Calculated properties

crystal  space group  case  functional  E_vac − E_F [eV]
AcInSi (001)  Imma, No. 74  -  r2SCAN meta-GGA  4.4
BaAu2  P6/mmm  (20-21) surface  r2SCAN+rVV10  3.2
ThGeSe (001)  P21/m, No. 11  -  r2SCAN+rVV10  4.3
LaIn3  Pm-3m  (110) surface  r2SCAN+rVV10  3.8
AuBe  Pm-3m  (211) surface  r2SCAN meta-GGA  4.7
CaAu (211)  Pm-3m, No. 221  -  DFT (PBE)  2.9
MgRh2Sn (110)  Fm-3m, No. 225  -  r2SCAN meta-GGA  4.5
BaAg2 (11-20)  P6/mmm, No. 191  -  r2SCAN meta-GGA  2.9
Hf3Nb2Ga3 (10-11)  P63/mcm, No. 193  -  r2SCAN meta-GGA  3.7
ScZr3 (111)  Pm-3m, No. 221  -  DFT (PBE)  4.0
RaNiSi (201)  C2/m, No. 12  no spin  r2SCAN meta-GGA  3.3
YScPd2 (111)  Fm-3m, No. 225  -  DFT (PBE)  3.2
Lu4YON4  I4/m  (100) surface  DFT (PBE)  2.1
KWO3  Pm-3m  (110) surface  r2SCAN meta-GGA  3.6
CsWPt5Tl2 (001)  P4/mmm, No. 123  -  r2SCAN+rVV10  1.5
LaIrAl (101)  Pnma, No. 62  -  r2SCAN meta-GGA  2.8
CsCl-type RuGa (211)  -  -  r2SCAN meta-GGA  4.6
HfIr2Pt (001)  C2/m, No. 12  -  r2SCAN meta-GGA  4.9
CsCl-type ZrIr (110)  -  -  DFT (PBE)  3.8
ThNiSb  F-43m  (110) surface, no spin  r2SCAN meta-GGA  3.2
RaPaN2  R-3m  (0001) surface  r2SCAN meta-GGA  2.6
Hf3Cu3Sn3Sb  R3c  (11-20) surface  r2SCAN meta-GGA  4.6
Sc4HgSi4 (001)  Pmmn, No. 59  another cut  r2SCAN meta-GGA  3.7
SrCu2Si (0001)  P63/mmc, No. 194  another cut  r2SCAN+rVV10  2.8
Zr3W2Ga3B (10-10)  P63/mcm, No. 193  -  r2SCAN meta-GGA  5.0
SrCu (0001)  P63/mmc, No. 194  -  r2SCAN+rVV10  2.8
BaSrPdHg (110)  F-43m, No. 216  -  r2SCAN+rVV10  2.5
Pd2Pb2As (010)  Cmc21, No. 36  -  r2SCAN+rVV10  4.2
HfZr2 (313)  C2/m, No. 12  -  r2SCAN meta-GGA  4.1
La3Al (221)  Pm-3m, No. 221  -  DFT (PBE)  2.8
BaLaAu2 (110)  Fm-3m, No. 225  -  DFT (PBE)  2.6
rocksalt YO (100)  -  -  r2SCAN+rVV10  3.7